{"formula": "In₀.₄₁Zn₀.₄Hf₀.₁₉O₁.₄ glass", "xc": "r²SCAN+rVV10", "remark": "a learned potential made the glass", "ion-clamped dielectric constant": 4.35, "static relative permittivity": 17.8}